First-principles data

When a Ga atom (bonded to 5 O; 3.97 Å from the defect) at interstitial H (charge +1; as a hydroxyl; nearest metals Ga at 2.5 Å, Zn at 2.6 Å, Zn at 2.8 Å, In at 2.9 Å and In at 2.9 Å) in amorphous In-Ga-Zn-O (In:Ga:Zn = 2:3:1) is calculated with LAK on r²SCAN geometries (remark: such values missed their lab check; a learned potential made the glass; the sign means little, as η is near 1), the ⁷¹Ga quadrupole coupling C_Q (eQV_zz/h) is 17.9 MHz.

We ran HSE06 on r²SCAN geometries on a Ga atom (bonded to 4 O; 4.00 Å from the defect) at interstitial H (charge +1; as a hydroxyl; nearest metals Ga at 2.3 Å, Zn at 2.5 Å, Zn at 2.5 Å, Ga at 2.9 Å and Ga at 3.1 Å) in amorphous Ga-Zn oxide (Ga:Zn = 2:1) (remark: such values missed their lab check; a learned potential made the glass) and found that its ⁷¹Ga quadrupole coupling C_Q (eQV_zz/h) is -10.9 MHz.

We ran r2SCAN on a Ga atom (bonded to 4 O; 2.32 Å from the defect) at interstitial H (charge -1; as a hydroxyl; nearest metals Ga at 2.3 Å, Ga at 2.3 Å, Ga at 2.4 Å, Ga at 2.5 Å and Ga at 2.9 Å) in amorphous Ga2O3 (remark: such values missed their lab check; a learned potential made the glass; metals trap two of the electrons; includes a lasting rearrangement of the glass) and found that its ⁷¹Ga quadrupole coupling C_Q (eQV_zz/h) is -28.1 MHz and its asymmetry parameter η of the electric field gradient tensor is 0.02.

We ran LAK on r²SCAN geometries on a Ga atom (bonded to 5 O; 3.98 Å from the defect) at an O vacancy (charge 0; the missing O was bonded to 1 In and 2 Ga; nearest metals Ga at 1.5 Å, Ga at 1.7 Å, In at 2.7 Å, Ga at 3.3 Å and Zn at 3.6 Å) in amorphous In-Ga-Zn oxide (In:Ga:Zn = 3:2:1) (remark: such values missed their lab check; a learned potential made the glass) and found that its ⁷¹Ga quadrupole coupling C_Q (eQV_zz/h) is 19.2 MHz.

We ran HSE06 on r²SCAN geometries on a Ga atom (with a share of the trapped electrons; neighbours O at 1.85, 1.90, 1.98 and 2.34 Å; nearest metal Ga at 2.39 Å; 4.15 Å from the defect) at interstitial H (charge -1; as a hydroxyl; nearest metals Ga at 2.4 Å, Zn at 2.5 Å, Zn at 2.5 Å, Ga at 2.6 Å and Ga at 2.7 Å) in a-GaZnO (Ga:Zn = 5:1) (remark: such values missed their lab check; a learned potential made the glass; metals trap two of the electrons; includes a lasting rearrangement of the glass) and found that its ⁷¹Ga quadrupole coupling C_Q (eQV_zz/h) is -25.6 MHz and its asymmetry parameter η of the electric field gradient tensor is 0.28.

We ran HSE06 on r²SCAN geometries on a Ga atom (bonded to 4 O; 3.19 Å from the defect) at an O vacancy holding two H (charge +2; as one H on metal and a hydroxyl; the missing O was bonded to 2 In and 1 Ga; nearest metals Ga at 1.9 Å, In at 2.7 Å, Ga at 3.0 Å, Ga at 3.2 Å and In at 3.4 Å) in amorphous In-Ga oxide (In:Ga = 1:2) (remark: such values missed their lab check; a learned potential made the glass) and found that its ⁷¹Ga quadrupole coupling C_Q (eQV_zz/h) is 13.6 MHz.

When a Ga atom (bonded to 5 O at 1.83 to 2.31 Å) in a-InGaO (In:Ga = 1:5) (defect-free, quenched sample 7) is calculated with r²SCAN with semicore states (remark: such values missed their lab check; a learned potential made the glass; the sign means little, as η is near 1), the ⁷¹Ga quadrupole coupling C_Q (eQV_zz/h) is -11.6 MHz.

We ran r²SCAN with semicore states on a Ga atom (bonded to 5 O at 1.88 to 1.98 Å) in amorphous In-Ga-Zn-O (In:Ga:Zn = 1:4:1) (defect-free, quenched sample 3) (remark: such values missed their lab check; a learned potential made the glass) and found that its ⁷¹Ga quadrupole coupling C_Q (eQV_zz/h) is -12.0 MHz.

When a Ga atom (bonded to 4 O; 3.40 Å from the defect) (the lower in coupling of 2 such) at an O vacancy (charge +2; the missing O was bonded to 1 In, 1 Ga and 1 Zn; nearest metals Ga at 1.9 Å, Zn at 2.1 Å, In at 3.0 Å, In at 3.1 Å and In at 3.4 Å) in amorphous In-Ga-Zn-O (In:Ga:Zn = 1:2:1) is calculated with LAK on r²SCAN geometries (remark: such values missed their lab check; a learned potential made the glass; the structure isn't a minimum in HSE06; includes a lasting rearrangement of the glass), the ⁷¹Ga quadrupole coupling C_Q (eQV_zz/h) is -9.7 MHz.

When a Ga atom (bonded to 4 O; 3.39 Å from the defect) at an O vacancy holding two H (charge 0; as two H on metals; the missing O was bonded to 4 In; nearest metals In at 2.1 Å, In at 2.2 Å, In at 2.5 Å, In at 2.5 Å and Ga at 3.6 Å) in amorphous In-Ga-Zn-O (In:Ga:Zn = 3:1:2) is calculated with LAK on r²SCAN geometries (remark: such values missed their lab check; a learned potential made the glass), the ⁷¹Ga quadrupole coupling C_Q (eQV_zz/h) is 9.3 MHz.

When a Ga atom (bonded to 3 O and 1 H; to 4 O without the defect; 1.76 Å from the defect) at an O vacancy holding one H (charge +1; as H on metal; the missing O was bonded to 1 In and 2 Ga; nearest metals Ga at 1.9 Å, Ga at 1.9 Å, In at 2.4 Å, In at 3.4 Å and Ga at 3.5 Å) in amorphous In-Ga oxide (In:Ga = 1:1) is calculated with r2SCAN (remark: such values missed their lab check; a learned potential made the glass), the ⁷¹Ga quadrupole coupling C_Q (eQV_zz/h) is 29.7 MHz and the asymmetry parameter η of the electric field gradient tensor is 0.55.

We ran r2SCAN on a Ga atom (bonded to 4 O; 2.50 Å from the defect) at an O vacancy with one H 2.7 Å away (charge -1; as H on metal; the missing O was bonded to 1 In, 1 Ga and 1 Zn; the metals nearest to the vacant site are Zn at 1.8 Å, In at 1.8 Å, In at 2.8 Å, In at 2.9 Å and Ga at 3.1 Å) in amorphous In-Ga-Zn-O (In:Ga:Zn = 4:2:3) (remark: such values missed their lab check; a learned potential made the glass; metals trap two of the electrons, and in HSE06 such forms are almost never as stable as charge +1; the sign means little, as η is near 1) and found that its ⁷¹Ga quadrupole coupling C_Q (eQV_zz/h) is 14.8 MHz and its asymmetry parameter η of the electric field gradient tensor is 0.91.

We ran HSE06 on r²SCAN geometries on a Ga atom (bonded to 4 O; 2.92 Å from the defect) at interstitial H (charge +1; as a hydroxyl; nearest metals Zn at 2.3 Å, Ga at 2.6 Å, Ga at 2.6 Å, Zn at 2.6 Å and Zn at 2.7 Å) in a-GaZnO (Ga:Zn = 1:1) (remark: such values missed their lab check; a learned potential made the glass) and found that its ⁷¹Ga quadrupole coupling C_Q (eQV_zz/h) is 10.4 MHz.

When a Ga atom (bonded to 4 O; 3.22 Å from the defect) at interstitial H (charge +1; as a hydroxyl; nearest metals Zn at 2.3 Å, In at 2.6 Å, Ga at 2.8 Å, Zn at 2.9 Å and Ga at 2.9 Å) in amorphous In-Ga-Zn-O (In:Ga:Zn = 1:3:2) is calculated with r2SCAN (remark: such values missed their lab check; a learned potential made the glass; includes a lasting rearrangement of the glass), the ⁷¹Ga quadrupole coupling C_Q (eQV_zz/h) is 21.3 MHz and the asymmetry parameter η of the electric field gradient tensor is 0.30.

We ran LAK on r²SCAN geometries on a Ga atom (bonded to 5 O; to 4 O without the defect; 3.33 Å from the defect) at an O vacancy (charge +2; the missing O was bonded to 3 In; nearest metals In at 1.8 Å, In at 2.1 Å, In at 2.5 Å, In at 3.3 Å and Ga at 3.3 Å) in amorphous In-Ga oxide (In:Ga = 2:1) (remark: such values missed their lab check; a learned potential made the glass; includes a lasting rearrangement of the glass) and found that its ⁷¹Ga quadrupole coupling C_Q (eQV_zz/h) is -15.3 MHz.